DFT results

| Crystal | Space group | System | Functional | Energy per atom referenced to the Pmm2 atomic arrangement [meV/atom] |
|---|---|---|---|---|
| Ga2Al2AsSb3 | Pmm2 | Pm order | DFT (r2SCAN) | 1.289 |